Calculated properties

r2SCAN+D4 predicts that rhombohedral Th3C2Bi2 (space group R-3m, rhombohedral) has a ρ of 10.45 g/cc and a density of states at the Fermi level of 0.428 per eV per atom.